Calculated properties

CsOsTeO6 (Imma) was studied in DFT-r2SCAN, where its nearest-neighbour Os–O distance equals 1.89 Å, its nearest-neighbour Te–O distance equals 1.92 Å and its nearest-neighbour Cs–O distance equals 3.11 Å.
Within DFT-r2SCAN, monoclinic CuAgGa (C2/m) is found to have a colour parameter L* of 86, a CIELAB a* (+ red, − green) of 1, a CIELAB b* of 3 and a chroma in the CIE L*a*b* colour space of 3.